* rhombohedral LiCd<sub>2</sub>IO<sub>6</sub> (R-3, rhombohedral): r2SCAN formation energy -1.1 eV/atom
* rhombohedral Bi<sub>2</sub>Sn<sub>3</sub>Te<sub>6</sub> (R3m, rhombohedral): r2SCAN+rVV10 formation energy -0.3 eV/atom
* rhombohedral V<sub>4</sub>Mo<sub>3</sub> (R-3m, rhombohedral): r2SCAN formation energy -0.1 eV/atom
* triclinic Na<sub>4</sub>CrO<sub>4</sub> (P-1, triclinic): r2SCAN+U formation energy -1.9 eV/atom
* tetragonal Cu<sub>2</sub>AuSnSe<sub>4</sub> (I-42m, tetragonal): r2SCAN formation energy -0.2 eV/atom
* La4OsRhCl2 (P2/m): r2SCAN+rVV10 formation energy -1.3 eV/atom
* monoclinic Na<sub>2</sub>Mn<sub>2</sub>SnS<sub>6</sub> (C2/m, monoclinic): r2SCAN formation energy -1.0 eV/atom
* monoclinic Sr<sub>2</sub>CaUN<sub>4</sub> (P2/m, monoclinic): r2SCAN formation energy -1.3 eV/atom
* triclinic PuSbO<sub>4</sub>(OH)<sub>2</sub> (P-1, triclinic): r2SCAN formation energy -1.8 eV/atom
* TlCeCu2F8 (I422): r2SCAN+U formation energy -2.7 eV/atom
* tetragonal Zr<sub>2</sub>NiPdAu<sub>2</sub>In<sub>2</sub> (P-4m2, tetragonal): r2SCAN formation energy -0.5 eV/atom
* rhombohedral RhPtCu<sub>2</sub> (R-3m, rhombohedral): r2SCAN formation energy -0.1 eV/atom
* monoclinic HgP<sub>2</sub>H<sub>4</sub> (Cc, monoclinic): r2SCAN formation energy 0.0 eV/atom
* monoclinic Pb<sub>2</sub>CuPuO<sub>8</sub> (C2/m, monoclinic): r2SCAN formation energy -1.4 eV/atom
* hcp Ni: r2SCAN formation energy 0.0 eV/atom
* KPdNpTe3 (P21/m): r2SCAN+rVV10 formation energy -1.0 eV/atom